monoclinic CoGeO3, gallium replacing germanium (Ga_Ge), substituted fraction x = 1/8 / r²SCAN / net spin moment of the cell 25 μB / largest spin moment on one atom 2.757 μB
Mg8SiSn3, (111) film, about 12 Å thick, with Zn for the outermost Mg / r²SCAN / electron affinity 4.38 eV
D03 AlFe3, manganese replacing aluminum (Mn_Al), substituted fraction x = 1/8 / GGA-PBEsol / density of states within about 0.4 eV of the Fermi level 1.100 states/eV per atom / spin polarisation near the Fermi level -3.13 % / net spin moment of the cell 45.48 μB / largest spin moment on one atom 2.442 μB
RhLaPF in P4/nmm, neutral fluorine-site vacancy (V_F), 32-atom host supercell / r²SCAN+D3(BJ)-ATM+SOC / density of states within about 0.4 eV of the Fermi level 0.503 states/eV per atom